Calculated properties

## [Zn(NH2OH)(OH)(H2O)4]⁺(aq), octahedral, singlet, ligand bound by 1 amine N, protonated at O on N; ligand, in any protonation state: hydroxylamine
B3LYP-D4/C-PCM with 12 explicit outer waters results
average Zn–N(amine) bond length: 2.172 Å
⟨r(Zn–O_OH)⟩: 2.072 Å
mean Zn–O(H2O) bond length: 2.179 Å
no. of H-bonds donated to outer H₂O: 9
n_HB accepted from outer-shell waters: 5